{"formula": "Ni4Zn3Ga2", "sg": "C2/m, no. 12", "xc": "r2SCAN", "unscreened free-carrier plasma energy ħω_p [eV]": 6.06, "lowest of the three principal unscreened plasma energies [eV]": 4.81, "lowest plasmon energy [eV]": 15.31, "localized surface plasmon resonance quality factor −ε1/ε2 at 633 nm": 0.33, "solar-weighted absorptance of an optically thick sample [%]": 39, "VLT (10 nm film) [%]": 37}
{"formula": "RbLiWBr6", "sg": "C2/c, no. 15", "xc": "r2SCAN+U+rVV10", "b-axis hole effective mass [m_0]": 4.1, "mh* along a [m_0]": 16}